Calculated properties

Compound  Space group  Theory  Result
RaTiTeO6  P-31c  r2SCAN meta-GGA  number of 2p electrons per oxygen atom in filled states 5.0; occupied O 2p band centre relative to the VBM -1.94 eV
HfP2S6  P4_2/m  r2SCAN meta-GGA  E_form -0.78 eV atom⁻¹
CoNiSb2S2  P2_1  r2SCAN meta-GGA  number of 3d electrons per nickel atom in filled states 8.8; centroid of the occupied Ni 3d PDOS (E_F = 0) -2.52 eV; number of 3d electrons per cobalt atom in filled states 7.9; centroid of the occupied Co 3d PDOS (E_F = 0) -1.84 eV; number of 5s electrons per antimony atom in filled states 1.8; centroid of the occupied Sb 5s PDOS (E_F = 0) -9.42 eV
Sn3Rh2NiSc3  P-62m  r2SCAN meta-GGA  E_form -0.84 eV atom⁻¹
In3YS6  P2_1/m  HSE06 hybrid DFT  computed band gap 1.98 eV
CoRaCl4  I4_1/amd  r2SCAN+U+rVV10  d_NN(Co–Cl) 2.27 angstrom; d_NN(Ra–Cl) 3.19 angstrom
Np3MgK4O12  Im-3m  r2SCAN+U  computed band gap in the presence of spin-orbit coupling 1.73 eV
HgLiFrPo2  Cmme  r2SCAN+rVV10  V_zz(Fr) 9.10 ×10²¹ V/m²; francium electric field gradient (EFG) asymmetry parameter 0.21; V_zz(Li) 0.038 ×10²¹ V/m²; lithium electric field gradient (EFG) asymmetry parameter 0.52; Li NQCC (absolute value) 0.036 MHz; highest zero-field quadrupole resonance frequency of the Li nuclei 0.019 MHz